Computed values

Compound  Symmetry  System  Functional  Remark  Axial hyperfine parameter b of ⁹¹Zr (defined by A∥ = a + 2b) [MHz]
monoclinic ZrO2  P21/c, no. 14  chlorine-fluorine pair (Cl_O–F_O), charge +1, spin 1/2, on the O site with 3 Zr at a mean 2.09 Å and the O site with 3 Zr at a mean 2.09 Å, about C1 symmetry, nucleus: Zr with 5 O at 2.11 to 2.21 Å, 1 F at 2.30 Å and 1 Cl at 2.45 Å, with the most spin  HSE06  hardly checked against measurements for such a metal; the orbital term is left out, and may be large; the isotropic part lacks core polarization  13.6